First-principles data

With PBE0-D3(BJ), we obtain for the gas-phase reaction Mn(dmp)2 → Mn(dmp) + dmp (dmp: 3-dimethylaminopropyl) a reactant Mn-C distance to the leaving group of 2.128 Å, a reactant Mn-N distance to the leaving group of 2.325 Å, a cumulative Wiberg-Mayer bond order of the leaving ligand to the remaining fragment of 0.65, a Bader charge of the leaving ligand in the reactant of -0.60 e and an electronic bond dissociation energy without fragment relaxation of 358 kJ/mol.
With PBE0-D3(BJ), we obtain for the gas-phase reaction MnCp(CO)2(SMe2) → MnCp(CO)(SMe2) + CO a reactant Mn-C distance to the leaving group of 1.762 Å, a cumulative Wiberg-Mayer bond order of the leaving ligand to the remaining fragment of 1.10, a k_rel (relaxed force constant) of the bond undergoing dissociation of 347 N/m, a Bader charge of the leaving ligand in the reactant of -0.33 e and an electronic bond dissociation energy without fragment relaxation of 235 kJ/mol.
With PBE0-D3(BJ), we obtain for the gas-phase reaction MnCp(CO)2(NH3) → MnCp(CO)(NH3) + CO a reactant Mn-C distance to the leaving group of 1.762 Å, a cumulative Wiberg-Mayer bond order of the leaving ligand to the remaining fragment of 1.13, a k_rel (relaxed force constant) of the bond undergoing dissociation of 339 N/m, a Bader charge of the leaving ligand in the reactant of -0.35 e and an electronic bond dissociation energy without fragment relaxation of 211 kJ/mol.
With PBE0-D3(BJ), we obtain for the gas-phase reaction MnCp(CO)2(PMe3) → MnCp(CO)(PMe3) + CO a reactant Mn-C distance to the leaving group of 1.755 Å, a cumulative Wiberg-Mayer bond order of the leaving ligand to the remaining fragment of 1.11, a k_rel (relaxed force constant) of the bond undergoing dissociation of 362 N/m, a Bader charge of the leaving ligand in the reactant of -0.34 e and an electronic bond dissociation energy without fragment relaxation of 249 kJ/mol.